single tin adatom at the B-type step edge, with its triangular microfacet, on palladium (111); r2SCAN+rVV10 (remark: this method missed its lab check on barriers; the slab's magnetism may be an artefact); diffusion barrier for hops on the terrace above the step 0.143 eV; migration barrier along the step bottom, by hopping 0.475 eV; downhill hopping barrier across the step, from the upper edge 0.712 eV; saddle-point energy for hopping down the step relative to the terrace-diffusion saddle point 0.657 eV; exchange barrier for interlayer transport down the step, measured from the upper-edge site 0.212 eV; saddle-point energy for step descent by exchange relative to the terrace-diffusion saddle point 0.157 eV
a single Fe adatom at an A step (with a square microfacet) of Ag(111); r2SCAN+rVV10 (remark: this method missed its lab check on barriers); diffusion barrier for hops on the terrace above the step 0.088 eV; migration barrier along the step bottom, by hopping 0.351 eV; downhill hopping barrier across the step, from the upper edge 0.561 eV; saddle-point energy for hopping down the step relative to the terrace-diffusion saddle point 0.497 eV; exchange barrier for interlayer transport down the step, measured from the upper-edge site 0.236 eV; saddle-point energy for step descent by exchange relative to the terrace-diffusion saddle point 0.172 eV
single indium adatom at the B-type step edge, with its triangular microfacet, on platinum (111); PBEsol (remark: the same calculation in r2SCAN+rVV10 missed its lab check on barriers); diffusion barrier for hops on the terrace above the step 0.119 eV; migration barrier along the step bottom, by hopping 0.296 eV; downhill hopping barrier across the step, from the upper edge 0.220 eV; saddle-point energy for hopping down the step relative to the terrace-diffusion saddle point 0.159 eV; exchange barrier for interlayer transport down the step, measured from the upper-edge site 0.829 eV; saddle-point energy for step descent by exchange relative to the terrace-diffusion saddle point 0.768 eV
single Fe adatom at a type-A step edge (square microfacet) of Ru(0001); r2SCAN+rVV10 (remark: this method missed its lab check on barriers; the slab's magnetism may be an artefact); diffusion barrier for hops on the terrace above the step 0.229 eV; migration barrier along the step bottom, by hopping 0.649 eV; downhill hopping barrier across the step, from the upper edge 0.616 eV; saddle-point energy for hopping down the step relative to the terrace-diffusion saddle point 0.653 eV; exchange barrier for interlayer transport down the step, measured from the upper-edge site 0.653 eV; saddle-point energy for step descent by exchange relative to the terrace-diffusion saddle point 0.689 eV
Hf adatom at a close-packed Ir(100) step; PBEsol (remark: the same calculation in r2SCAN+rVV10 missed its lab check on barriers); diffusion barrier for hops on the terrace above the step 1.214 eV; migration barrier along the step bottom, by hopping 0.732 eV; downhill hopping barrier across the step, from the upper edge 1.969 eV; saddle-point energy for hopping down the step relative to the terrace-diffusion saddle point 0.912 eV; exchange barrier for interlayer transport down the step, measured from the upper-edge site 1.657 eV; saddle-point energy for step descent by exchange relative to the terrace-diffusion saddle point 0.601 eV